{"formula": "MnFe6Co5", "sg": "Cmmm", "case": "(021) surface", "xc": "r2SCAN meta-GGA", "workfunction [eV]": 4.00}